Simulation summary

Calculations on BaO2 (barium dioxide) [I4_1/amd] with HSE06 (remark: doubtful: it includes the strain energy of another functional's geometry) yield a formation energy from the elements of -0.49 eV atom⁻¹. When BaO2 (I4/mmm) is measured, the formation enthalpy is -2.191 eV/atom (single crystal, 298 K). Calculations on V6Zn2C [I4/mmm] with PET-OMat-S (machine-learned potential) yield a formation energy from the elements of -0.12 eV atom⁻¹. Calculations on Mg3VO4 [P2/c] with r²SCAN yield a formation energy from the elements of -2.78 eV atom⁻¹. Calculations on ZrScPd4Zn6 [I4mm] with r2SCAN+D3(BJ)+SOC (remark: doubtful: it includes the strain energy of another functional's geometry) yield a formation energy from the elements of -0.48 eV atom⁻¹. Calculations on CdMg3SeTe3 [Amm2] with PBEsol yield a formation energy from the elements of -0.77 eV atom⁻¹. With PET-MAD-S 1.6 (machine-learned potential), we obtain for Mg2Ga [P-62m] a formation energy from the elements of -0.16 eV atom⁻¹. Experimentally, Mg2Ga (P-62c) has a formation enthalpy of -27.2 kJ/mol (derived from measured fusion and liquid mixing enthalpies, fusion and mixing calorimetry). Calculations on MgZnSi2Sb4 [I-4] with N12 yield a formation energy from the elements of 0.08 eV atom⁻¹. With vdW-DF-cx, we obtain for RbPbIrH6 [F-43m] a formation energy from the elements of -0.20 eV atom⁻¹. With PBEsol, we obtain for PbSnSSe [P2/m] a formation energy from the elements of -0.49 eV atom⁻¹. With PBEsol+SOC, we obtain for Sc2RuAgC [P4/mmm] (remark: doubtful: it includes the strain energy of another functional's geometry) a formation energy from the elements of -0.42 eV atom⁻¹. Calculations on LiPdGa2 [Fm-3m] with HSE06 (remark: doubtful: it includes the strain energy of another functional's geometry) yield a formation energy from the elements of -0.61 eV atom⁻¹. Calculations on Mn2CoGa [P4mm] with HSE06 (remark: doubtful: it relaxed to a cell whose proportions differ from the given one's by over 8%) yield a formation energy from the elements of -0.12 eV atom⁻¹. Calculations on BaIn5 [P6/mmm] with r²SCAN yield a formation energy from the elements of -0.35 eV atom⁻¹. Calculations on SrCaSi [P42/mmc] with PET-OMat-S (machine-learned potential) yield a formation energy from the elements of -0.37 eV atom⁻¹. Calculations on Cs2TeBr3Cl3 [Cm] with HSE06 yield a formation energy from the elements of -1.29 eV atom⁻¹. Calculations on VFeCoGa [F-43m] with r²SCAN (remark: doubtful) yield a formation energy from the elements of -0.19 eV atom⁻¹. Calculations on Al4Pt2GaGe [P-6m2] with SevenNet-l3i5 (machine-learned potential) yield a formation energy from the elements of -0.45 eV atom⁻¹. With PBEsol, we obtain for RbAg2CuS2 [I4/mmm] a formation energy from the elements of -0.32 eV atom⁻¹. Calculations on Y4ScAl5 [P4/mmm] with PBEsol yield a formation energy from the elements of -0.44 eV atom⁻¹. With r²SCAN, we obtain for Ba7CaO8 [P-6m2] a formation energy from the elements of -2.79 eV atom⁻¹. Calculations on Mg4Pt2GaGe [P-6m2] with r2SCAN+SOC yield a formation energy from the elements of -0.66 eV atom⁻¹. Calculations on CaPtCu2 [R3m] with r2SCAN+rVV10 yield a formation energy from the elements of -0.35 eV atom⁻¹. Calculations on Ta2CuPdAl2 [C2/m] with mBEEF yield a formation energy from the elements of -0.42 eV atom⁻¹. Calculations on TiZrBi [I4/mmm] with PET-OMAD-S (machine-learned potential) yield a formation energy from the elements of -0.23 eV atom⁻¹. Calculations on Cs2SeF2BrCl3 [Fmm2] with PBEsol yield a formation energy from the elements of -1.57 eV atom⁻¹. With LDA, we obtain for Sr2SiGeO6 [P2_1] (remark: doubtful: it includes the strain energy of another functional's geometry) a formation energy from the elements of -2.96 eV atom⁻¹. Calculations on KNaAu2S2 [Amm2] with HSE06 yield a formation energy from the elements of -0.75 eV atom⁻¹. Calculations on CaAg5In [I-4m2] with PET-OMAD-S (machine-learned potential) yield a formation energy from the elements of -0.20 eV atom⁻¹. With LDA, we obtain for CaZrO3 (calcium zirconium trioxide) [R3c] a formation energy from the elements of -3.69 eV atom⁻¹. In the lab, CaZrO3 (perovskite, Pnma) shows a formation enthalpy of -1766.9 kJ/mol, or -3.6625 eV/atom (298.15 K). With MS1, we obtain for ZnIn4Sb4S [R3m] (remark: doubtful: it includes the strain energy of another functional's geometry) a formation energy from the elements of -0.15 eV atom⁻¹. With HSE06, we obtain for SnCdS2 [P4/mmm] (remark: doubtful: it includes the strain energy of another functional's geometry) a formation energy from the elements of -0.44 eV atom⁻¹. Calculations on BaCN2 (barium carbodiimide) [R-3m] with PET-OMat-S (machine-learned potential) yield a formation energy from the elements of -0.89 eV atom⁻¹. Experimentally, BaCN2 (phase not stated) has a formation enthalpy of -266.9 kJ/mol.